Simulation summary

crystal & case & theory & remark & result \\
\hline
NH$_{2}$(ads) on clean W(110) & coverage 0.88 per nm², intact & RPBE & the same calculation in r2SCAN+rVV10 missed its lab check; at best metastable, as a reacted form is lower in r2SCAN+rVV10 & E$_{ad}$ (negative values indicate attraction to the surface) -3.35 eV \\
BF$_{3}$ on Cl-terminated Si$_{0.5}$Ge$_{0.5}$(100)-(2×1), with one Cl per dimer atom & coverage 0.82 per nm², intact & ωB97M-V//r2SCAN+rVV10 & not checked against measurements; one random arrangement of the alloy & E$_{ad}$ (negative values indicate attraction to the surface) -0.19 eV \\
GaEt3 adsorbed on 4H-SiC(0001), with one OH on each top Si atom & coverage 1.02 per nm², intact & rev-vdW-DF2//r2SCAN+rVV10 & not checked against measurements; an idealized termination & E$_{ad}$ (negative values indicate attraction to the surface) -0.63 eV \\
SiI$_{3}$OC(CH$_{3}$)(CHC(CH$_{3}$)(O))* on mixed Co/Si-terminated CoSi(100) & - & RPBE//rev-vdW-DF2 & the same calculation in rev-vdW-DF2 missed its lab check; a lower, chelated state may have been missed & adsorption energy, with more negative values meaning stronger binding -0.33 eV; formation energy relative to CH$_{4}$(g), H$_{2}$O(g), SiH$_{4}$(g), HI(g) and H$_{2}$(g) 4.10 eV \\
ZnMe2 adsorbed on Si(100)-(2×1), with one H on each dimer atom & coverage 0.85 per nm², intact & HSE06-D3//r2SCAN+rVV10 & not checked against measurements; at best metastable, as a reacted form is lower in r2SCAN+rVV10 & E$_{ad}$ (negative values indicate attraction to the surface) -0.48 eV \\
fluorinated m-HfO$_{2}$(-111) (18.3 F/nm²) with adsorbed H$_{2}$O & coverage 0.76 per nm², intact & RPBE-D3//r2SCAN+rVV10 & not checked against measurements; the surface is metastable, as it has a lower form; a bond of the surface opens & E$_{ad}$ (negative values indicate attraction to the surface) -0.72 eV \\
TiCl$_{4}$ on GaN(0001) with 75% of top Ga sites capped by OH and 25% by H$_{2}$O & coverage 0.95 per nm², intact & r2SCAN+rVV10 & not checked against measurements; partly dissociated, with a bond stretched by over 18%; the slab has an unscreened polarization field; the surface is metastable, as it has a lower form; a bond of the surface opens & E$_{ad}$ (negative values indicate attraction to the surface) -1.51 eV \\
Al(CH3CH(CH2)CH3)2(Me-amd) adsorbed on Al-terminated θ-CuAl2(001) & Me-amd: N,N'-dimethylacetamidinate & rev-vdW-DF2 & this method missed its lab check & adsorption energy, with more negative values meaning stronger binding -1.92 eV; formation energy ΔE$_{f}$ with respect to solid aluminum and gaseous CH$_{4}$, NH$_{3}$ and H$_{2}$ 6.52 eV \\
CH$_{4}$(ads) on clean Al(111) & coverage 0.91 per nm², intact & vdW-DF2 & the same calculation in r2SCAN+rVV10 missed its lab check & E$_{ad}$ (negative values indicate attraction to the surface) -0.13 eV \\
CoCp2 adsorbed on fluorinated α-Al2O3(0001), with 15.3 bridging F per nm² & coverage 0.73 per nm², intact & ωB97M-V//r2SCAN+rVV10 & not checked against measurements & E$_{ad}$ (negative values indicate attraction to the surface) -0.45 eV \\
Sn(NMe2)4 adsorbed on hydroxylated hexagonal La2O3(0001), with 10.0 OH per nm² & coverage 0.83 per nm², intact & r2SCAN+rVV10 & not checked against measurements; one of several forms of this termination; the surface is metastable, as it has a lower form; a bond of the surface opens & E$_{ad}$ (negative values indicate attraction to the surface) -1.69 eV \\
GaMe3 adsorbed on Ir(111), with a quarter layer of O in fcc hollows (2×2) & coverage 0.98 per nm², intact & r2SCAN+rVV10 & not checked against measurements; at best metastable, as a reacted form is lower in r2SCAN+rVV10 & E$_{ad}$ (negative values indicate attraction to the surface) -0.97 eV \\
SiMe3F adsorbed on bare anatase TiO2(101) & coverage 0.86 per nm², intact & rev-vdW-DF2//r2SCAN+rVV10 & not checked against measurements; at best metastable, as a reacted form is lower in r2SCAN+rVV10 & E$_{ad}$ (negative values indicate attraction to the surface) -0.75 eV \\
adsorbed SnH$_{4}$ on alpha-cristobalite SiO$_{2}$(101), 4.9 single SiOH/nm² & coverage 0.61 per nm², intact & HSE06-D3//r2SCAN+rVV10 & the same calculation in r2SCAN+rVV10 missed its lab check & E$_{ad}$ (negative values indicate attraction to the surface) -0.34 eV \\
adsorbed Mo(CO)₆ on β-Si₃N₄(0001) with surface densities of 6.0 nm⁻² OH and 6.0 nm⁻² NH & coverage 0.67 per nm², intact & RPBE-D3//r2SCAN+rVV10 & not checked against measurements; the surface is metastable, as it has a lower form & E$_{ad}$ (negative values indicate attraction to the surface) -0.54 eV \\
Al(EtCp)Cl2 adsorbed on Al/Ir-terminated IrAl(110) & - & RPBE//rev-vdW-DF2 & the same calculation in rev-vdW-DF2 missed its lab check & adsorption energy, with more negative values meaning stronger binding -1.12 eV; formation energy ΔE$_{f}$ with respect to solid aluminum and gaseous CH$_{4}$, HCl and H$_{2}$ 4.79 eV \\